DFT results

[r²SCAN+rVV10 shifted to the HSE06 gap] Sn2SiS4 (space group Cm): static index of refraction (electronic only) = 2.89, high-frequency dielectric constant = 8.35, 589 nm refractive index = 3.31, double refraction at long wavelengths = 0.169, birefringence at 589 nm = 0.421, direct absorption edge (α = 1 μm⁻¹) = 2.41 eV
[r²SCAN+U] RbFeScF6 (space group C2): computed energy band gap = 3.45 eV
[r²SCAN] NaGaWO5 (space group C2/c): E_hull = 36 meV atom⁻¹, E_coh per atom = 5.49 eV/atom, volumetric mass density = 5.79 g/cm3, formation enthalpy with spin-orbit coupling = -2.219 eV/atom
[r²SCAN shifted to the HSE06 gap] CsBaCrH6 (space group P3m1): ordinary-ray index of refraction at a wavelength of 589 nm = 1.93, RI at 589 nm (along c) = 1.85
[r²SCAN] ScHf5Zr2 (space group Fmm2): ε″ (interband, 0.5 eV) = 34, ε″ (interband, 0.75 eV) = 45, ε″ (interband, 1 eV) = 44, ε″ (interband, 1.25 eV) = 30, ε″ (interband, 1.5 eV) = 25, ε″ (interband, 2 eV) = 27
[r²SCAN] Ti5Rh6Cu (space group Immm): reflectivity at 450 nm = 55 %, reflectivity at 550 nm = 50 %, reflectivity at 633 nm = 51 %, reflectivity at 650 nm = 52 %
[r²SCAN] CsNS2O4F2 (space group P21/c): electron occupation of the 2p subshell per oxygen atom = 4.8, occupied O 2p band centre relative to the VBM = -2.47 eV, electron occupation of the 2p subshell per fluorine atom = 5.4, occupied F 2p band centre relative to the VBM = -4.67 eV
[r²SCAN] ZrCuAgZn (space group F-43m): ε″ (interband, 0.5 eV) = 28, ε″ (interband, 0.75 eV) = 36, ε″ (interband, 1 eV) = 31, ε″ (interband, 1.25 eV) = 24, ε″ (interband, 1.5 eV) = 20, ε″ (interband, 2 eV) = 12
[r²SCAN] NiRhPt2 (space group P4/mmm): net magnetization = 0.40 T, spin polarisation at the Fermi level = -40 %
[r²SCAN] BaLa2Ag2In2 (space group R-3m): bare plasma frequency ω_pl = 2.19 eV, root mean square (RMS) electron velocity on the Fermi surface = 2.88 ×10⁵ m/s, interconnect figure of merit ρλ = 32.2 ×10⁻¹⁶ Ω m², min. plasma freq. = 1.99 eV, plasma frequency along the direction where it is highest = 2.28 eV, ρλ product along the best axis = 30.0 ×10⁻¹⁶ Ω m²
[r²SCAN] TlZnF6 (space group R-3): local magnetic moment on Tl = 0.04 Bohr magnetons, local magnetic moment on Zn = 0.25 Bohr magnetons, local magnetic moment on F = 0.12 Bohr magnetons
[r²SCAN+rVV10] RbPuTeCl2 (space group Cmcm): local magnetic moment on Pu = 4.69 Bohr magnetons, local magnetic moment on Te = -0.11 Bohr magnetons
[r²SCAN] Ba3NpZr2O9 (space group P-3m1): d_NN(Zr–O) = 2.09 angstrom, d_NN(Np–O) = 2.22 angstrom, d_NN(Ba–O) = 2.99 angstrom
[r²SCAN+U] Ba2Fe2Ti4O13 (space group C2/m): mean atoms-in-molecules (AIM) charge on Ba = 1.64 e, mean atoms-in-molecules (AIM) charge on Fe = 1.91 e, mean atoms-in-molecules (AIM) charge on Ti = 2.36 e, mean atoms-in-molecules (AIM) charge on O = -1.27 e
[r²SCAN] Fe2NiSi (space group I4/mmm): enthalpy of formation = -0.29 eV/atom
[r²SCAN] Ag5Al2F12 (space group C2/m): m_e* = 9.20 m₀